First-principles data

Compound, Space group, Case, Functional, Remark, Result
MoFeNi2, No. 123, -, PBEsol, "doubtful: the run may have ended in a false, metastable or unconverged electronic or spin state", density of states N(E) averaged over approximately E_F ± 0.2 eV 2.314 states/eV per atom; avg. Fermi velocity v_F 1.665 10⁵ m/s; highest spin moment of any atom 0.000 μ_B
Li4Na2HgPb, No. 123, -, PET-OMAD-S (machine-learned potential), -, volume 20 A^3/atom
TaNb2WGe4, No. 160, -, PET-OMAD-S (machine-learned potential), -, bulk modulus B 145 GPa
CrVO3, No. 155, +1% biaxial strain in the (0001) plane, PBE, -, a-axis lattice constant 4.973 Å; cell length c 13.96 Å; D_calc 5.032 g/cm³; ⟨d_NN⟩ 1.976 Å; smallest first-neighbour distance of oxygen 1.973 Å; longest O bond length in the first coordination shell 2.052 Å
germanium(IV) sulfide, No. 205, -, optB88-vdW, without LO-TO splitting, highest optical phonon frequency at Γ 247 1/cm
NaSbVO4, P4322, -, PBE+U, -, ΔE_f -2.0 eV per atom
hexagonal iron(II) selenide, No. 194, -0.75% biaxial strain in the (0001) plane, PBE, -, out-of-plane strain ε_⊥ for the (0001) orientation 0.487 %
Nb4AsP3, No. 1, -, r2SCAN, doubtful: it includes the strain energy of another functional's geometry, energy relative to the C2 ordering -3.206 meV per atom
Ru4Ge3Si, R3, -, GW (G0W0 from PBE), "doubtful: the step to a band edge, which was taken from another method's bands, may not hold here", computed minimum direct band gap 0.364 eV
IrAl5Cu, P-6m2, +1.5% biaxial strain in the (0001) plane, PET-OMAD-S (machine-learned potential), -, strain energy E_s 2.767 meV per atom; mean biaxial stress (tension positive) 1.929 GPa
CsBiO2, No. 15, -, PBE, -, volume 26 A^3/atom
sodium nitrate, No. 160, -, PBE, -, electron band mass 1.81 m_e